At the LAK on r²SCAN geometries level, a 3C-SiC crystal (F-43m) with 1.5×10²¹ manganese atoms per cubic centimeter incorporated on 3.12% of its silicon sites (periodic neutral impurities, r2SCAN lattice of the undoped host, spin-orbit coupling neglected) (remark: not checked against measurements) shows a computed average energy of the second-lowest in-gap majority-spin Mn d state, referenced to the valence band maximum of 1.67 eV, a computed bottom of the second-lowest majority-spin Mn d level in the gap (above the valence band edge) of 1.62 eV, a computed top of the second-lowest majority-spin Mn d level in the gap (above the valence band edge) of 1.73 eV, an occupation of the second-lowest majority-spin Mn d level in the band gap of 3.0 % and a share on Mn of the second-lowest majority-spin Mn d level in the gap of 46 %.
At the DFT-r2SCAN level, In2O3 (Ia-3) doped with manganese to 9.5×10²⁰ cm⁻³ (3.12% of the indium sites) (charge-neutral periodic doping, site bonded to 6 oxygen atoms, cell fixed to the undoped r2SCAN lattice, dopant site symmetry 2, no spin-orbit interaction) (remark: not checked against measurements; another form is close in energy, and other methods may prefer it) shows a computed average energy of the second-lowest in-gap majority-spin Mn d state, referenced to the valence band maximum of 1.08 eV, a computed bottom of the second-lowest majority-spin Mn d level in the gap (above the valence band edge) of 1.06 eV, a computed top of the second-lowest majority-spin Mn d level in the gap (above the valence band edge) of 1.09 eV, an occupation of the second-lowest majority-spin Mn d level in the band gap of 100 % and a share on Mn of the second-lowest majority-spin Mn d level in the gap of 52 %.